RPBE on r²SCAN geometries predicts that the recoil ejection of ZnF from the surface of rearranged amorphous InGaZnO4 with OH, then modified by adding 3.4 HF per nm² (ZnF incl. shared ligands, outward surface-normal kick, 3 Zn-O, 1 F-Zn surface bonds, Zn 1.29 Å below the top atom, 1.16 nm² cell, 0 K) (remark: not checked against measurements; a learned potential made the glass) has a neutral ZnF removal energy at frozen geometry of 5.82 eV.
PBEsol on HSE06 geometries predicts that the Ta–vacancy complex (Ta_{Hf}–V_{O}) in ordered Hf0.5Zr0.5O2 in Pc (polar orthorhombic phase, Hf and Zr in alternate (001) planes, charge -2, spin 1/2, on the O site with 1 Hf and 2 Zr at a mean 2.11 Å, about C1 symmetry, nucleus: Ta with 5 O at 2.04 to 2.38 Å and 1 Zr at 2.83 Å, part of the defect and with the most spin) (remark: transition-metal guests' couplings missed their lab check; much of the isotropic part may be the PAW potential's error; the PAW potential made test molecules' isotropic parts too large; the orbital term is left out, and may be large; the isotropic part lacks core polarization) has a ¹⁸¹Ta isotropic hyperfine constant a of -13.5 MHz.
G0W0@ωB97X-D3(BJ)//ωB97X-D3(BJ) gives gaseous SnCl2(OiPr) (name: dichloro(isopropoxo)tin) (remark: not checked against measurements) an EB of occupied level 1 (numbered from the HOMO, degenerate levels grouped) of 9.3 eV, an EB of occupied level 2 (numbered from the HOMO, degenerate levels grouped) of 10.6 eV, an EB of occupied level 3 (numbered from the HOMO, degenerate levels grouped) of 10.9 eV, an EB of occupied level 4 (numbered from the HOMO, degenerate levels grouped) of 11.4 eV, an EB of occupied level 5 (numbered from the HOMO, degenerate levels grouped) of 11.7 eV and an EB of occupied level 6 (numbered from the HOMO, degenerate levels grouped) of 12.0 eV.
r2SCAN meta-GGA gives an In atom (bonded to 5 O; 3.62 Å from the defect) at interstitial H (charge +1; as a hydroxyl; nearest metals Ga at 2.4 Å, Ga at 2.5 Å, Ga at 2.5 Å, Ga at 2.6 Å and In at 3.2 Å) in amorphous InGaO_x (In/Ga = 1/1) (remark: such values missed their lab check, which had only other elements; a learned potential made the glass) a quadrupole coupling constant C_Q of ¹¹⁵In of 179 MHz and an asymmetry parameter η of the electric field gradient tensor of 0.19.
r²SCAN ΔSCF on r²SCAN+rVV10 geometries gives a surface Ga atom (bonded to 3 N, and to O of the adsorbate; level with the adsorbate-free surface's top heavy atom) beside intact adsorbed W(CO)6 on bare GaN(10-10) (coverage 1.01 per nm²) (remark: its lab check passed, but had no case like this; its calibration, in a metal, may not carry over; at best metastable, as a reacted form is lower) an EB(Ga 2p3/2) (adsorbate-free surface E_vac = 0, calibrated to one experimental line) of 1121.99 eV.
RPBE on r²SCAN+rVV10 geometries gives a shorted capacitor of polar (Pca21) HfO2 (001) between Mo(110) electrodes (8 cation planes thick, bcc Mo strained to fit the film, abrupt single-domain model, polarization counted from cubic fluorite, with 1 O added for each outermost cation at its top interface, polarized toward the top interface) (remark: the same calculation in HSE06 missed its lab check) an electron SBH at the interface on the tail side of the polarization vector of 1.72 eV, an electron barrier height for polarization directed toward the interface of 1.76 eV, a p-type SBH (polarization away from the interface) of 2.83 eV and an EF − EV at the interface that the polarisation points towards of 2.78 eV.
r²SCAN+rVV10 predicts that the ligand transfer O* + NbCl5 → O-NbCl4* + Cl*, which hands Cl to a top Ga atom (originally bonded to 3 O) on clean β-Ga2O3(010) surface (1.37 nm² supercell) (remark: the surface is metastable, as it has a lower form) has a Bader charge of the reacting Ga at the TS of 1.89 e, a Bader charge of the reacting O at the TS of -1.18 e, a Bader charge of the reacting Nb at the TS of 2.52 e and a Bader charge of the reacting Cl at the TS of -0.56 e.
r²SCAN+rVV10 predicts that the band of the skeletal bend at CH bonded to two C and Hf (mixed with the bend of CH bonded to two C and Hf; skeletal bend at Hf bonded to five C and three O; the higher in wavenumber of 2 such; 2 modes per cell) at the reacting site after the step O-Hf(C5H5)(NMe2)(OH)* + H2O → O-Hf(C5H5)(OH)2* + HNMe2 (earlier: HfCp(NMe2)3 binds at O-H and loses NMe2 as HNMe2, then H2O replaces the grafted group's NMe2 with OH, releasing HNMe2) on α-cristobalite SiO2(101) with 4.9 single silanols per nm² (1.6 nm² cell) (remark: not checked against measurements; the product may have lower forms) has an infrared band strength per cell for out-of-plane polarisation of 0.0 km/mol.